First-principles data

Calculations on Sn3Si3GeC3 [Cm] with GGA-PBEsol yield a theoretical band gap of 0.0 eV.
Calculations on Sc3CuO6 [P-1] (+3% biaxial strain in the (010) plane, other dimensions held) with HSE yield a theoretical band gap of 1.9 eV.
With PET-OMAD-S (machine-learned potential), we obtain for Ga5Al2P4As3 [R3m] a lowest zone-center optical phonon frequency (negative if imaginary) of 36.98 cm-1.
Calculations on Lu4SnC2Bi [P-6m2] with HSEsol yield an elastic constant C33 of 181.6 GPa, an elastic constant C44 of 55.06 GPa, a Poisson's ratio (Voigt–Reuss–Hill average) of 0.244, an aggregate compressional wave velocity VP of 4.030 km/s, a transverse acoustic velocity vT in polycrystalline form of 2.346 km/s and a Debye characteristic temperature from elastic data of 283.5 K.